Ba3GaN3 (space group Cmcm) was studied in r2SCAN, where its E_f equals -0.64 eV per atom. wurtzite GaN (space group P63mc) was studied in the study of doping limits (r²SCAN, against HSE06's band edges), where its n-type doping limit (E_CBM − EF) equals -1.29 eV and its VBM-referenced Fermi energy at the hole-doping limit equals 0.07 eV. Re7MnB16 (space group Pmma) was studied in r2SCAN (remark: the magnetic order is undecided), where its total magnetic moment per atom equals 0.00 μB/atom. MgTc2O8 (space group P-3m1) was studied in r2SCAN, where its mass per unit volume equals 3.25 g/cm^3, its decomposition energy ΔEd (compound minus competing phases) equals -150 meV/atom and its energy of cohesion equals 5.18 eV per atom. CsSrRu4As4 (space group P4/mmm) was studied in r2SCAN, where its G-modulus equals 32 GPa and its Young's modulus E equals 83 GPa. Si39C41 (space group P-4) was studied in HSE06, where its computed band gap equals 2.21 eV. Within r²SCAN+U, the (211) Cu3Ge2Ta2O12 surface (space group Pn-3) (remark: may be polar) is found to have a surface energy of 1.54 J/m^2. Within r2SCAN, CsCl-type VRu is found to have a total magnetic moment per atom of 0.40 μB/atom. the (100) SrPbIn2Ge8N14 surface (space group P-4) was studied in r2SCAN, where its surface energy equals 1.26 J/m^2. Within r2SCAN, GeSiO4 (space group P3121) is found to have an average volume per atom of 13.0 A^3/atom. the (001) BaTi6Tc4Bi2 surface (space group P4/mmm) (another termination) was studied in r2SCAN, where its surface energy equals 0.75 J/m^2. Hf2O(AsO4)2 (space group Cmce) was studied in r2SCAN, where its bulk modulus K equals 146 GPa.